Simulation summary

Y2Sc2BN5 (space group I4/mmm, no. 139) by DFT-PBE -> average volume per atom 12.5 Å³ per atom
MgZr2N3I (space group P4/mmm, no. 123) by BLYP -> electronic DOS in a window of about ±0.2 eV centered on the Fermi energy 0.245 states/eV per atom